First-principles data

| Crystal | System | Method | Remark | Eth (thermochemical, 0 K) [eV] |
|---|---|---|---|---|
| gas-phase dissociative ionization e⁻ + W(CO)4(NCMe) → W(CO)4 + MeCN⁺ + 2 e⁻ | NCMe: acetonitrile | B2GP-PLYP-D3(BJ)//ωB97X-D3(BJ) | not checked against measurements | 13.79 |
| gas-phase dissociative electron attachment e⁻ + MeCN → CN⁻ + CH3 | parent molecule: acetonitrile | B2GP-PLYP-D3(BJ)//ωB97X-D3(BJ) | not checked against measurements | 1.38 |
| dissociative attachment process e + Si(O)HBr → O⁻ + SiHBr in the gas phase | - | r2SCAN-D4//ωB97X-D3(BJ) | not checked against measurements | 4.68 |
| gas-phase electron-impact dissociative ionization ZnBr + e⁻ → Br⁺ + Zn + 2e⁻ | - | r2SCAN-D4//ωB97X-D3(BJ) | not checked against measurements | 13.70 |
| gas-phase dissociative electron attachment e⁻ + SnMe3(dmae) → SnMe2(dmae) + CH3⁻ | dmae: 2-dimethylaminoethoxo | r2SCAN-D4//ωB97X-D3(BJ) | not checked against measurements | 2.58 |
| gas-phase ion-pair formation e⁻ + Co(MeCp)(CO) → Co(MeCp)⁻ + CO⁺ + e⁻ | - | PBE0-D3(BJ)//ωB97X-D3(BJ) | not checked against measurements | 15.37 |
| dissociative electron ionisation of an isolated InCl2(PH3) molecule into InCl(PH3)⁺, atomic chlorine and 2 outgoing electrons | - | CCSD(T)//ωB97X-D3(BJ) | not checked against measurements | 10.40 |
| gas-phase DEA channel LaCl2(NCO) + e⁻ → LaCl2 + NCO⁻ | - | B2GP-PLYP-D3(BJ)//ωB97X-D3(BJ) | not checked against measurements | 1.71 |
| the gas-phase dissociative ionization e⁻ + TaCl2(NMe2) → TaCl2⁺ + NMe2 + 2 e⁻ | - | PBE0-D3(BJ)//ωB97X-D3(BJ) | not checked against measurements; a ground state's spin is unsure | 11.64 |
| the gas-phase dissociative ionization e⁻ + Hdmpd → (CH3)2CCHCCH2 + CH3⁺ + 2 e⁻ | parent molecule: 2,4-dimethyl-1,3-pentadiene | ωB97M-V//ωB97X-D3(BJ) | - | 13.40 |
| electron-induced loss of a singly charged hydrogen cation from gas-phase CH2(SiH3)2 leaving neutral SiH3CHSiH3 and 2 free electrons | parent molecule: 1,3-disilapropane | r2SCAN-D4//ωB97X-D3(BJ) | not checked against measurements | 17.60 |
| the gas-phase dissociative ionization e⁻ + ZrCl3 → ZrCl2⁺ + Cl + 2 e⁻ | - | r2SCAN-D4//ωB97X-D3(BJ) | not checked against measurements | 12.49 |
| the gas-phase ion-pair formation e⁻ + SbMe2(iPr) → SbMe2⁻ + iPr⁺ + e⁻ | - | r2SCAN-D4//ωB97X-D3(BJ) | not checked against measurements | 8.64 |
| gas-phase ion-pair formation e⁻ + BMe2(NSi2H6) → BMe(NSi2H6)⁺ + CH3⁻ + e⁻ | - | r2SCAN-D4//ωB97X-D3(BJ) | not checked against measurements | 9.71 |
| gas-phase dissociative ionization e⁻ + Hnacnac → CH3NC(CH3)CHC(CH3)NH⁺ (rearranged) + CH3 + 2 e⁻ | parent molecule: N,N'-dimethyl-2,4-pentanediimine (enamine) | B2GP-PLYP-D3(BJ)//ωB97X-D3(BJ) | this method's mean absolute error is over its lab check's limit | 7.75 |
| the gas-phase dissociative ionization e⁻ + MnBr(CO) → Mn(CO)⁺ + Br + 2 e⁻ | - | ωB97M-V//ωB97X-D3(BJ) | not checked against measurements | 10.39 |
| the gas-phase dissociative ionization e⁻ + CCl2Br → CClBr + Cl⁺ + 2 e⁻ | - | r2SCAN-D4//ωB97X-D3(BJ) | not checked against measurements | 16.12 |
| the gas-phase dissociative ionization e⁻ + SnH3Et → SnH3⁺ + C2H5 + 2 e⁻ | - | PBE0-D3(BJ)//ωB97X-D3(BJ) | not checked against measurements | 10.26 |
| electron-induced loss of a singly charged chlorine cation from gas-phase CrO2Cl2 leaving neutral CrO2Cl and 2 free electrons | - | CCSD(T)//ωB97X-D3(BJ) | not checked against measurements; some of this molecule's thresholds have a large triples correction; spin-contaminated | 16.34 |
| the gas-phase dissociative electron attachment e⁻ + ZrH3(SH) → ZrH3⁻ + SH | - | CCSD(T)//ωB97X-D3(BJ) | not checked against measurements; a ground state's spin is unsure | 3.34 |
| the gas-phase dissociative ionization e⁻ + Al(allyl) → Al⁺ + allyl + 2 e⁻ | - | PBE0-D3(BJ)//ωB97X-D3(BJ) | not checked against measurements | 8.71 |
| gas-phase dissociative ionization e⁻ + ZrCp(NMe2) → Zr(NMe2) + Cp⁺ + 2 e⁻ | - | ωB97M-V//ωB97X-D3(BJ) | not checked against measurements; a ground state's spin is unsure | 12.69 |
| gas-phase dissociative electron attachment e⁻ + HfCl3(OMe) → HfCl2(OMe) + Cl⁻ | - | B2GP-PLYP-D3(BJ)//ωB97X-D3(BJ) | not checked against measurements | 1.81 |
| the gas-phase dissociative ionization e⁻ + Mo(CO)2(CNMe) → Mo(CO)(CNMe) + CO⁺ + 2 e⁻ | CNMe: methyl isocyanide | ωB97M-V//ωB97X-D3(BJ) | not checked against measurements; a ground state's spin is unsure | 16.55 |
| dissociative electron attachment to gas-phase SiHBr yielding SiBr⁻ + H | - | PBE0-D3(BJ)//ωB97X-D3(BJ) | not checked against measurements | 1.50 |
| electron-induced loss of a singly charged fluorine cation from gas-phase SnHF leaving neutral SnH and 2 free electrons | - | r2SCAN-D4//ωB97X-D3(BJ) | not checked against measurements | 22.47 |
| gas-phase dissociative ionization e⁻ + nPrNH2 → CH3CH2CHNH2⁺ + H + 2 e⁻ | parent molecule: propylamine | ωB97M-V//ωB97X-D3(BJ) | - | 9.34 |
| the gas-phase ion-pair formation e⁻ + GeCl(OH)3 → GeCl(OH)2⁺ + OH⁻ + e⁻ | - | r2SCAN-D4//ωB97X-D3(BJ) | not checked against measurements | 10.62 |
| gas-phase dissociative electron attachment e⁻ + ZnH(NMe2) → ZnH⁻ + NMe2 | - | ωB97M-V//ωB97X-D3(BJ) | not checked against measurements | 2.12 |
| gas-phase dissociative electron attachment e⁻ + ZrCp(NH2) → Zr(NH2) + Cp⁻ | - | B2GP-PLYP-D3(BJ)//ωB97X-D3(BJ) | not checked against measurements; a ground state's spin is unsure; spin-contaminated | 2.86 |
| electron-induced loss of a singly charged oxygen cation from gas-phase NiOF leaving neutral NiF and 2 free electrons | - | r2SCAN-D4//ωB97X-D3(BJ) | not checked against measurements; an electronic state is unsure | 18.31 |
| gas-phase dissociative ionization e⁻ + (SiMe2OMe)2O → CH3OSi(CH3)OSi(CH3)2OCH3 + CH3⁺ + 2 e⁻ | parent molecule: 1,3-dimethoxytetramethyldisiloxane | r2SCAN-D4//ωB97X-D3(BJ) | not checked against measurements | 13.89 |